Compound, Space group, Case, Functional, Remark, Result
HgIn4Sb4S, R3m, -, PET-OMat-S (machine-learned potential), -, formation energy -0.12 eV/atom
MgNiO2 (magnesium nickel oxide), I41/amd, -, r2SCAN, not the ground state, lowest optical phonon at the zone centre (negative if imaginary) 198.3 cm⁻¹
intermetallic LaAu2Zn3, P6/mmm, with the lattice vectors of LaRh2Zn3, PBEsol, -, resistivity at 300 K 24.1 μΩ cm
Li2InAlSeS3, P1, +1.6% biaxial (001) strain at constant perpendicular cell length, HSE06, -, computed band gap 3.69 eV
intermetallic Li2In, I4/mmm, with the lattice vectors of Mg2In, r2SCAN, -, "density of states within about 0.2 eV of the Fermi level 0.326 states/eV per atom; Drude plasma energy (mean over directions) 6.534 eV; Drude plasma energy (in the basal plane) 7.066 eV; Drude plasma energy (along c) 5.312 eV; resistivity times mean free path, ρλ (mean over directions) 13.20 10⁻¹⁶ Ω m²; resistivity times mean free path, ρλ (in the basal plane) 11.62 10⁻¹⁶ Ω m²"
GeSi2, I-4m2, -1% biaxial strain parallel to (001), PBEsol, -, lowest optical phonon at the zone centre (negative if imaginary) 90.37 cm⁻¹; mean lattice thermal conductivity at 300 K 64.48 W/(m K); lattice thermal conductivity across the c axis at 300 K 67.82 W/(m K); mean lattice thermal conductivity at 300 K with a single isotope of each element 72.42 W/(m K)
ScAg3As2O8, C2/m, -, B3PW91, -, computed smallest direct gap 3.102 eV
PbGe2S2Se, Cmc21, -, OFR2, -, computed smallest direct gap 1.377 eV
In2GaBP4, Pmm2, -, HSE06, -, computed band gap 1.26 eV
L12 Pd3Sn, Pm-3m, +0.75% biaxial strain in the (111) plane, r2SCAN, -, lowest optical phonon at the zone centre (negative if imaginary) 100.4 cm⁻¹
SrPbF6 (strontium lead fluoride), R-3m, -, r2SCAN, -, electron effective mass 0.65 m_e
MoGeO2, C2/m, -, PBEsol, doubtful: it relaxed to a cell whose proportions differ from the given one's by over 8%, elastic constant C13 46.25 GPa; elastic constant C33 408.8 GPa; elastic constant C44 48.29 GPa; Poisson's ratio (Hill average) 0.278; longitudinal speed of sound in a polycrystal 6.156 km/s; transverse speed of sound in a polycrystal 3.413 km/s